Calculated properties

[r2SCAN molecular dynamics] bare (111) face of Ir, recoil ejection of Ir from the surface, kick 25° from the outward normal at a random open azimuth to the Ir atom, which has 9 Ir-Ir bonds to the surface and is outermost, 0.76 nm² cell at 0 K (remark: this method missed its lab check on differences between elements' cohesive energies): threshold recoil energy = 11.9 eV, ratio of threshold recoil energy to frozen-atom removal energy = 1.33
[rev-vdW-DF2] CuI/Al-terminated θ-CuAl₂(001) with 15.7 Al nm⁻² preadsorbed, 1.46 nm² cell (remark: the surface itself rearranges; it may split as it lands): q_ads (Bader) = -1.92 e, work function change upon adsorption, ΔΦ = 0.16 eV, highest harmonic vibrational frequency of the adsorbate = 169 cm-1
[rev-vdW-DF2] MoF₅ on F-precovered Mo(110) (10.7 F/nm²), 1.12 nm² cell (remark: the layer rearranges into a higher form than its reference, and a lower one may exist; an adsorbed state may be short-lived; it may split as it lands; the layer has a lower arrangement that the search missed): shortest bond from adsorbate Mo to surface Mo = 2.63 Å, shortest interfacial F–Mo bond, adsorbate F to surface Mo = 2.12 Å, maximum Mo-F bond length within the adsorbate = 2.03 Å
[harmonic transition-state theory on r2SCAN+rVV10//rev-vdW-DF2] CH₂CF₂* dissociation to CHCF₂* + H* at the (100) surface of rhodium (remark: the same calculation in rev-vdW-DF2 missed its lab check on barriers): log10 of the forward rate constant in s⁻¹ at 200 °C = 9.2, log10 of the forward rate constant in s⁻¹ at 300 °C = 9.9, log10 of the forward rate constant in s⁻¹ at 400 °C = 10.3, base-10 logarithm of the per-site reverse rate constant in s⁻¹ at 300 °C and unit coverages = 7.8, log10 of the reactive sticking coefficient at 300 °C = 0.0
[a mean-field microkinetic model on r2SCAN+rVV10//rev-vdW-DF2 (worse than guessing on published processes)] thermal (plasma-free) ALD of Ru on Ru(0001), RuH₂(PF₃)₄ + NH₃ chemistry, doses: 10 Pa for 2 s then 100 Pa for 10 s, with 5 s purges (remark: this model missed its lab check; unlimited, CVD-like growth from an endless supply of gas; not yet steady): net Ru GPC at 200 °C = 0.34 atoms/nm²
[hybrid DFT (HSE06)] GeSi₃ in P-4m2, Ni-for-Si substitution (NiSi), an ordered alloy, on the 1c site with 4 Si neighbours at a mean 2.36 Å: nearest-neighbor Ni-Si distance (charge state +1) = 2.25 Å, off-center distance of the Ni dopant, charge state +1 = 0.01 Å
[r2SCAN+rVV10] bare GaP(110), etch step *GaBr2 + HBr(g) → *GaBr2-Br + H (on 1 P), where Br is shared with Ga (HBr splitting its H-Br bond; once the site has reacted with 2 HBr), 1.25 nm² cell (remark: the saddle covers only a later part of the step): Ga-Br separation at the saddle point (bond formed in the reaction) = 3.24 Å, bromine-hydrogen distance in the transition-state geometry, for the bond that breaks = 3.14 Å, lower bound on the imaginary frequency of the transition state = 86 cm-1
[r2SCAN ΔSCF on r2SCAN+rVV10 geometries] hydroxylated monoclinic ZrO₂(-111) surface (4.5 bridging OH/nm²), N atom (in C6H16HfN2; bonded to 2 C and Hf; accepting an H bond from O) of the adsorbed product of the step O-H* + O-Hf(NEtMe)3* → (O)2Hf(NEtMe)2* + HNEtMe (earlier: Hf(NEtMe)4 binds at O-H and loses NEtMe as HNEtMe), coverage 0.75 per nm² (remark: not checked against measurements; the product may have lower forms): nitrogen 1s core-level shift (CLS) from the N site with 2 C and one Hf as nearest neighbours in an isolated Hf(NEtMe)4 molecule = -0.54 eV, nitrogen 1s chemical shift (initial-state part only) vs. N bonded to 2 C and Hf in gas-phase tetrakis(ethylmethylamino)hafnium = 0.41 eV, final-state contribution to the N 1s core-level shift relative to N bonded to 2 C and Hf in gas-phase Hf(NEtMe)4 = -0.95 eV